Task: estimate the PBEsol result for InAl3P4 (P3m1).
Answer: formation energy -0.46 eV per atom

Task: estimate the LDA result for D022 TiAl3 (#139).
Answer: volume 15.2 Å³ per atom

Q: What does HSE06 give for Cd2Sn2As2BiSb (#5) (+1.2% [100] uniaxial strain) (remark: doubtful: the gap is so narrow that the bands may be crossed or inverted)?
A: The theoretical smallest direct gap is 0.109 eV.

Q: What does PET-MAD-S 1.6 (machine-learned potential) give for Cd4PbS5 (I4/mmm)?
A: The lowest optical phonon at the zone centre (negative if imaginary) is 38.67 cm⁻¹.

Task: estimate the r²SCAN+D3(BJ)-ATM result for CuIn4AlS8 (#111).
Answer: formation energy -0.86 eV per atom

When CoAl3 (phase not stated) is measured, the formation enthalpy is -36.4 kcal/mol (298 K).
Q: What does HSE06 give for CoAl3 (#63)?
A: The formation energy is -0.10 eV per atom.

Task: estimate the r²SCAN+SOC result for BaCu4As2 (#65) (20 GPa).
Answer: density of states within about 0.2 eV of the Fermi level 0.327 states/eV per atom

Q: What does r²SCAN+rVV10 give for HfZr2Se6 (#162)?
A: The theoretical band gap is 0.65 eV.

Q: What does LDA give for ZrPt2S2Te4 (P3m1) (+2.25% biaxial strain in the (0001) plane)?
A: The density of states within about 0.2 eV of the Fermi level is 0.427 states/eV per atom, the energy relative to the unstrained cell is 10.71 meV/atom and the mean in-plane stress, positive in tension is 3.382 GPa.

Task: estimate the r2SCAN result for NaYSSe (#160).
Answer: mean electron effective mass 0.54 electron masses

Q: What does HSE06 give for FePtCu2 (#99)?
A: The volume is 13.2 Å³ per atom.

Q: What does r2SCAN give for ordered TiGe0.5Si1.5 (#25)?
A: The formation energy is -0.31 eV per atom.

Task: estimate the MACE-MPA-0 (machine-learned potential) result for AlGa3S2Se4 (#8).
Answer: transverse speed of sound in a polycrystal 1.733 km/s and elastic Debye temperature 188.9 K

Task: estimate the r2SCAN result for MgGeN2 (#160) (remark: doubtful).
Answer: hole mass (harmonic mean over directions) 0.561 m_e

Task: estimate the LDA result for YAl2 (#191).
Answer: volume 19.9 Å³ per atom

Task: estimate the PBEsol result for Ga2AlB3N2Sb4 (Cm).
Answer: density 5.630 g/cm³, mean distance to the nearest neighbour 1.982 Å, lattice constant a 18.54 Å, lattice constant b 3.406 Å, lattice constant c 6.911 Å and β of the conventional cell 105.2 °

Task: estimate the r2SCAN result for ordered WS0.5Se1.5 (#164).
Answer: density of states within about 0.4 eV of the Fermi level 0.437 states/eV per atom

Q: What does PBEsol give for BaAuSi (#194)?
A: The lowest optical phonon at the zone centre (negative if imaginary) is 49.60 cm⁻¹, the resistivity from phonons at 300 K (in the basal plane) is 25.39 μΩ cm, the resistivity from phonons at 300 K (along c) is 179.4 μΩ cm, the electron-phonon coupling constant λ is 0.558 and the electrons' mean free path at 300 K is 4.167 nm.

Task: estimate the N12-SX result for ScAgSe2 (R3m).
Answer: theoretical smallest direct gap 2.406 eV

Q: What does PBEsol give for Rb4Au4SeS3 (#44)?
A: The theoretical band gap is 1.79 eV.

Q: What does HSE06+D3(BJ) give for PtS2Cl6 (P-1) (at 4 GPa)?
A: The theoretical smallest direct gap is 3.023 eV.

Task: estimate the HSE06 result for SrCu (#166) (-3% [0001] uniaxial strain, lateral dimensions fixed).
Answer: density of states within about 0.2 eV of the Fermi level 0.460 states/eV per atom, mean Fermi velocity 6.055 10⁵ m/s, energy relative to the unstrained cell 3.036 meV/atom and uniaxial stress, positive in tension -1.089 GPa

Q: What does optPBE-vdW give for AgIn4AlSe8 (P-42m)?
A: The volume is 29.3 Å³ per atom.

Q: What does PET-OMAD-S (machine-learned potential) give for Cu2InGaS4 (I-4) (+1.5% uniaxial strain along [110])?
A: The lowest optical phonon at the zone centre (negative if imaginary) is 67.60 cm⁻¹.

Task: estimate the r2SCAN result for ZnY2O4 (Cmcm).
Answer: mean electron effective mass 0.41 electron masses

Task: estimate the HSE06 result for MgCd5Se6 (#146).
Answer: theoretical smallest direct gap 1.877 eV

Task: estimate the r2SCAN result for VCrNi8 (P4/m) (-1.2% biaxial strain in the (001) plane) (remark: without LO-TO splitting).
Answer: highest zone-center phonon frequency 288 cm⁻¹

Task: estimate the PBEsol result for RuRh4Al5 (#123).
Answer: theoretical band gap 0.00 eV

Task: estimate the GW (G0W0@HSE06) result for half-Heusler TaRhSn.
Answer: theoretical smallest direct gap 2.016 eV

Task: estimate the PBEsol result for Ba4Cu3Au (#187).
Answer: bulk modulus 19 GPa

Task: estimate the PBEsol result for HfRuCuSi2 (#119) (remark: without LO-TO splitting).
Answer: highest zone-center phonon frequency 532 cm⁻¹

Q: What does LDA give for TiIrCoGe (#119) (+2% [001] uniaxial strain)?
A: The energy relative to the unstrained cell is 4.175 meV/atom and the uniaxial stress, positive in tension is 5.261 GPa.